Ti6RuCu5 [P4mm] / GGA-PBEsol / average DOS within approximately ±0.4 eV of the Fermi level: 0.710 states/eV per atom
iron [P6/mmm] / GGA-PBEsol (remark: doubtful) / net magnetization: 0.48 μB per atom; vs experimental value: Fe (bcc, Im-3m): saturation moment per atom 2.219 μB
Tl2MnCl2Br4 [I4/mmm] / HISS / maximum local spin moment: 3.546 μ_B
VIr6Rh [P4/mmm], Mn incorporated on the Ir sublattice (next to 8 Ir and 4 Rh), 1 out of 24 / GGA-PBEsol / substitutional energy: -0.24 eV
cobalt thiogallate [I-4], In incorporated on the Co sublattice, 12.5% In substitution / PBEsol+SOC / net spin magnetic moment per cell: 19.99 μ_B / maximum local spin moment: 2.166 μ_B / maximum absolute local orbital moment: 0.177 μ_B
CdZnSnPbAs4 [I-4] / LDA (remark: doubtful: it includes the strain energy of another functional's geometry) / ΔH_mix relative to CdZnSn2As4 (I-4) and CdZnPb2As4 (I-4): 3.083 meV per atom
strontium peroxide [C2/c], (010) slab, thickness t = 3.8 Å / HSE06 / E_vac − E_CBM: 1.50 eV
V6AuSi [Pm-3] / GGA-PBEsol / average DOS within approximately ±0.4 eV of the Fermi level: 1.303 states/eV per atom / spin polarisation in the vicinity of the Fermi level: -1.33 % / maximum local spin moment: 0.147 μ_B
Ba7Tl12Zn2S14 [P1], pair in the middle configuration / r2SCAN+rVV10 / calculated largest energy gap near the Fermi level: 1.270 eV / calculated energy gap between occupied and unoccupied states: 1.270 eV
As3Se2SCl3 [R3] / rVV10 / volume per atom: 24.1 Å^3/atom
AgTl3Te2 [P21/c], (010) surface, 11.1 Å film / sX-LDA (remark: doubtful: differences from other cells or methods may come from unequal k-meshes, smearings or other settings) / ionisation energy: 4.92 eV
PtNi6Zn2 [C2/m] / MACE-MPA-0 (machine-learned potential) / ΔE_f: -0.14 eV atom⁻¹
Ta4N5 [I4/m], Sb incorporated on the Ta sublattice, 25% Sb substitution / r2SCAN-L / average DOS within approximately ±0.4 eV of the Fermi level: 0.249 states/eV per atom
HfPd2Cu [I4/mmm], (100) slab, thickness t = 3.9 Å / r²SCAN / mean NN distance: 2.705 Å / film thickness measured between the outermost atomic centers: 1.949 Å / shortest interatomic distance d_min: 2.704 Å
NbPd2Al3 [P4/mmm], Hf incorporated on the Nb sublattice, 1 out of 4 / GGA-PBEsol / average DOS within approximately ±0.4 eV of the Fermi level: 0.376 states/eV per atom
TaPd [P4/nmm], Mn incorporated on the Pd sublattice, 1 out of 16 / r2SCAN+rVV10 / average DOS within approximately ±0.4 eV of the Fermi level: 0.535 states/eV per atom